Computed values

1. gas-phase reaction Co(MeCp)(cod) → Co(cod) + MeCp, cod: 1,5-cyclooctadiene: PBE0-D3(BJ) shortest Co-C distance to the leaving ligand in the reactant 2.053 Å, longest Co-C distance to the leaving ligand in the reactant 2.092 Å, total Wiberg-Mayer bond order to the leaving ligand 1.13, Bader charge on the leaving ligand in the reactant -0.30 e, electronic dissociation energy to unrelaxed fragments 413 kJ/mol
2. gas-phase reaction Co(acac)(C2H4)2 → Co(acac)(C2H4) + C2H4, acac: acetylacetonato: PBE0-D3(BJ) (remark: a ground state's spin is unsure) shortest Co-C distance to the leaving ligand in the reactant 2.059 Å, longest Co-C distance to the leaving ligand in the reactant 2.153 Å, total Wiberg-Mayer bond order to the leaving ligand 0.71, Bader charge on the leaving ligand in the reactant -0.13 e, electronic dissociation energy to unrelaxed fragments 126 kJ/mol
3. the gas-phase reaction Co(MeCp)(chd) → Co(MeCp) + chd, chd: 1,3-cyclohexadiene: PBE0-D3(BJ) shortest Co-C distance to the leaving ligand in the reactant 1.953 Å, longest Co-C distance to the leaving ligand in the reactant 2.001 Å, total Wiberg-Mayer bond order to the leaving ligand 1.80, Bader charge on the leaving ligand in the reactant -0.35 e, electronic dissociation energy to unrelaxed fragments 432 kJ/mol